trigonal CoFeSi (P-3m1), transition: Curie; r2SCAN linear response; mean-field Curie temperature from linear-response theory 1565 K; Weiss temperature from linear-response exchange parameters 1274 K; width of the magnon spectrum calculated by linear response 914 meV; magnon stiffness (linear response) 535 meV Å²